DFT results

- Pd2PtHg2O8 in C2/m, #12: LAK theoretical electronic band gap 1.06 eV
- TiSi3C4 in Amm2: HSE theoretical electronic band gap 2.38 eV